polar Pca2₁ phase of HfO₂ with 6.25 cat.% Sc and compensating vacancies on 1.56% of O sites, -2% biaxial strain relative to the polar phase's (111) plane, lowest-energy orientation for this phase, one Hf₃₀Sc₂O₆₃ SQS cell by DFT (r2SCAN) (remark: not checked against measurements) => energy referenced to the polar Pca21 film -1.2 meV per formula unit
amorphous ternary oxide containing gallium and zinc in a mole ratio of 1 to 1, O atom (bonded to 2 Ga and 1 Zn at 1.83 to 2.02 Å), defect-free quenched configuration #7 by DFT (r2SCAN) (remark: such values missed their lab check; a learned potential made the glass) => oxygen-17 quadrupolar coupling C_Q 2.64 MHz, quadrupolar asymmetry parameter ηQ 0.15
wurtzite AlN [P63mc], Au on Al's site, charge -1, spin 1/2, about C3v symmetry, nucleus: Au with 4 N at 2.15 to 2.20 Å, part of the defect and with the most spin by r2SCAN on HSE06 geometries (remark: transition-metal guests' couplings missed their lab check; the orbital term is left out, and may be large) => isotropic hyperfine parameter a for ¹⁹⁷Au -84.4 MHz, ¹⁹⁷Au hyperfine anisotropy parameter (A∥ − a_iso)/2 24.3 MHz
gaseous InH(NMe2), name: (dimethylamido)hydridoindium by G0W0@ωB97X-D3(BJ)//ωB97X-D3(BJ) (remark: not checked against measurements) => binding energy of occupied level 7, counted from the highest, with levels of like energy grouped 12.9 eV, binding energy of occupied level 8, counted from the highest, with levels of like energy grouped 13.2 eV, binding energy of occupied level 9, counted from the highest, with levels of like energy grouped 13.6 eV, binding energy of occupied level 10, counted from the highest, with levels of like energy grouped 14.8 eV, binding energy of occupied level 11, counted from the highest, with levels of like energy grouped 15.2 eV, binding energy of occupied level 12, counted from the highest, with levels of like energy grouped 15.8 eV
low-density amorphous InGaZnO₄ (5.53 g/cm³), Ga atom (bonded to 4 O; 3.24 Å from the defect) at interstitial H (charge -1; as H on metal; nearest metals Ga at 1.5 Å, Ga at 2.7 Å, Ga at 2.8 Å, Ga at 3.2 Å and Zn at 3.3 Å) by LAK on r2SCAN geometries (remark: such values missed their lab check; a learned potential made the glass; usually not the lowest form at this charge; includes a lasting rearrangement of the glass) => ⁷¹Ga quadrupolar coupling constant C_Q 16.8 MHz
second transition state in the aqueous cleavage of the Si-O bond of Si(OH)3-OH by water (helped by NH4⁺), 3 further explicit waters, etchant at 1 mol/L, associative path; at this point: Si-O breaks and H transfer by ωB97M-V/SMD//B3LYP-D4 => Wiberg bond index of the Si–O bond to the leaving group 0.42, intrinsic atomic orbital partial charge on the central silicon atom 1.88 e, IAO-derived partial atomic charge on the O being displaced -0.77 e
α-quartz silicon(IV) oxide [P3₂21, #154], complex formed by oxygen-site sulfur and lithium in an interstitial position (S_{O}–Liᵢ), N↑ − N↓ equivalent to 0 μB at q = +1 and 1 μB at q = 0 by DFT (r2SCAN) (remark: a lower electronic state was found; one charge is never the lowest (negative U); the pair isn't bound at some charges; from an extrapolated curve; such values missed their lab check) => Franck–Condon relaxation energy in charge state 0 after a vertical transition from charge state +1 3.31 eV
the reaction chd* → cyclo[CH2CHCHCHCHCH]* + H* on Rh(111) precovered with 1.9 acac per nm², 1.57 nm² cell, acac: acetylacetonate, chd: 1,3-cyclohexadiene by RPBE//rev-vdW-DF2 => barrier height from the adsorbed reactant to the transition state 0.47 eV
gallium monoarsenide, complex formed by gallium-site beryllium and arsenic-site tellurium (Be_{Ga}–Te_{As}), global-minimum configuration found for each charge state by DFT (r2SCAN) => lowest eigenvalue of the elastic dipole tensor in charge state 0 (positive for lattice expansion) -0.2 eV, middle principal value of the elastic dipole tensor Pij at q = 0 (positive = expands the crystal) -0.2 eV, highest principal component of the elastic dipole tensor, P_max (charge state 0, positive for expansion of the host) 0.1 eV
amorphous InGaZnO_x (In/Ga/Zn molar ratio 10/1/1), O atom (bonded to 3 In at 2.10 to 2.14 Å), defect-free quenched configuration #7 by DFT (r2SCAN) (remark: such values missed their lab check; a learned potential made the glass) => oxygen-17 quadrupolar coupling C_Q 2.77 MHz, quadrupolar asymmetry parameter ηQ 0.39
SiHF₃(a) → SiHF₂(a) + F(a) on the Pt(111) facet by harmonic transition-state theory on RPBE//rev-vdW-DF2 (remark: it probably has a faster way to split; DFT didn't follow the whole path) => common logarithm of the rate constant of the back reaction in s⁻¹ per site, at 300 °C and unit coverages 11.0, log10 of the reaction probability per gas-surface collision at 300 °C -17.9
gallium mononitride, complex formed by nitrogen-site fluorine and nitrogen-site sulfur (F_{N}–S_{N}), spin-polarized, total moment 0 μB at charge state +3 and 1 μB at charge state +2, not the lowest-energy structure but a metastable one at charge state +3 by DFT (r2SCAN) (remark: one charge is never the lowest (negative U); the pair isn't bound at some charges) => ΔQ (+3/+2) 4.10 amu^½ Å, largest atom displacement on changing charge state, +3/+2 0.60 Å
bare tetragonal SrTiO3(001), SrO-ended, ordered monolayer of the carboxylic acid C5H10O2 (R-COOH → RCOO* + H*, R = butyl, H* on a surface anion), coverage 3.3 molecules nm⁻², 1 per surface cell by BEEF-vdW on rev-vdW-DF2 geometries (remark: not checked against measurements) => grafting energy per molecule from the vapour onto the ungrafted surface (favourable when negative) -2.26 eV
Ni₂Al₃ [P3̄m1, #164], titanium diffusion by exchange with a vacancy, substitutional on the Ni site, paired with V_Ni by PBEsol on r2SCAN geometries (remark: not checked against measurements; an upper bound; activation energies built on it missed their lab check) => barrier to migration parallel to the (001) plane 2.37 eV, upper bound on the migration barrier for three-dimensional diffusion 2.98 eV, highest saddle-point energy for solute jumps, relative to the most stable solute–vacancy pair 2.01 eV
Si₃N₄ (amorphous, surface F: 4.3 nm⁻², surface NH: 4.3 nm⁻²), etch step (*N)2(*NH)SiF + H2O(g) → (*N)(*NH)SiF(OH) + *NH (H2O breaking the Si-N back bond (to *N)), reacting Si: initial d(Si-F) = 1.59 Å, d(Si-N) = 1.69, 1.80, 1.84 Å, 1.84 Å bond broken, 1.16 nm² supercell by r2SCAN+rVV10 (remark: one patch of a glass that a learned potential made; one site of one small amorphous model; the surface is metastable, as it has a lower form) => pre-reaction highest occupied energy level of the slab with respect to vacuum -6.24 eV, position of the slab's lowest empty level prior to reaction, with the vacuum level set to zero -2.20 eV, Δμ⊥ per cell (initial surface → TS, outward positive) 0.15 e Å, TS Hirshfeld charge (reacting N atom) -0.35 e
elementary step Si(CH₃)₃(OC(CH₃)(CHC(CH₃)(O)))* → Si(CH₃)₃* + acac* over Ni(111), acac: acetylacetonate by rev-vdW-DF2 => length of the breaking O-Si bond in the transition state 2.04 Å, magnitude of the imaginary vibrational wavenumber at the saddle point, slab kept rigid 158 cm-1, Q_ads^TS (Bader, net) -0.67 e, zero-point energy correction to the forward activation energy -0.04 eV
cyclo-CH(SiI₃)CHCHCHCH adsorption structure on CoSi₂(110) with Co/Si surface termination by rev-vdW-DF2 => vibrational zero-point energy change accompanying adsorption 0.03 eV, Bader net charge Q_ads -1.14 e, ΔWF on adsorption, 1.21 nm² per adsorbate -0.68 eV, top harmonic vibrational frequency of the adsorbed species 3094 cm-1
monoanion [Cu(C₆H₆NO₆)(H₂O)₂]⁻ in water solution, octahedral, doublet, ligand bound by 1 amine N and 3 carboxyl O; ligand, in any protonation state: nitrilotriacetate by B3LYP-D4/C-PCM with no outer waters => oxygen–hydrogen bond length for the most positive hydrogen 0.972 Å, zero point energy EZP 469.5 kJ mol⁻¹, Cu coordination number 6
bare VN(100), recoil ejection of N from the surface, kick along the outward normal to the N atom, which has 5 N-V bonds to the surface and lies 0.09 Å below the highest atom, 0.67 nm² cell at 0 K by r2SCAN molecular dynamics (remark: not checked against measurements; r2SCAN probably overstates the slab's magnetism) => estimated final outward KE of ejected N following a recoil of 8.088 eV 0.21 eV, estimated final outward KE of ejected N following a recoil of 10.37 eV 2.74 eV
amorphous ternary oxide containing indium and gallium in a mole ratio of 1 to 2, O atom (bonded to 1 In and 2 Ga at 1.85 to 2.15 Å), defect-free quenched configuration #3 by DFT (r2SCAN) (remark: such values missed their lab check; a learned potential made the glass) => oxygen-17 quadrupolar coupling C_Q 6.18 MHz, quadrupolar asymmetry parameter ηQ 0.34
niobium(III) nitride [P6̄m2, #187], Li solute, Δμi ≤ 0 and vacancy E_f ≥ 0 as the only bounds on the rich limits, no limits from other compounds by RPBE on r2SCAN geometries (remark: not checked against measurements) => activation energy for interstitial diffusion at equilibrium under Nb-rich conditions, referenced to the most stable site 5.45 eV, activation energy for interstitial diffusion at equilibrium under N-rich conditions, referenced to the most stable site 7.36 eV
C-type yttrium sesquioxide, yttrium-site nickel (Ni_{Y}), on Y bonded to 6 O at 2.28 Å on average, magnetization 2 μB per cell at charge -1 and 1 μB per cell at charge -2, not the lowest-energy form at charge -1 by DFT (r2SCAN) (remark: one vibration describes it poorly; the host also self-traps holes; such values missed their lab check) => PL band width W(0 K) for hole capture by the -2 state 0.45 eV
sphalerite (zinc monosulfide), zinc-site gold (Au_{Zn}), N↑ − N↓ equivalent to 1 μB at q = 0 and 0 μB at q = -1 by hybrid DFT (HSE06) (remark: such values missed their lab check) => Franck–Condon relaxation energy in charge state 0 after a vertical transition from charge state -1 0.29 eV, Huang–Rhys factor S for relaxation in charge state 0 from the geometry of charge state -1 25, effective phonon energy at charge 0, 0/-1 configuration coordinate 9 meV, Franck–Condon relaxation energy in charge state -1 after a vertical transition from charge state 0 0.32 eV, Huang–Rhys factor S for relaxation in charge state -1 from the geometry of charge state 0 27, effective phonon energy at charge -1, 0/-1 configuration coordinate 10 meV
3C-carborundum, silicon-site zinc (Zn_{Si}), 3C polytype, charge 0, spin 1, about C3v symmetry, nucleus: Si with 4 C at 1.85 to 1.89 Å, 1.85 Å from the atom with the most spin, mean of 3 alike by hybrid DFT (HSE06) (remark: the isotropic part lacks core polarization) => isotropic part of the ²⁹Si hyperfine tensor 11.2 MHz, ²⁹Si anisotropic HFCC A_aniso (A∥ = A_iso + 2A_aniso) 0.18 MHz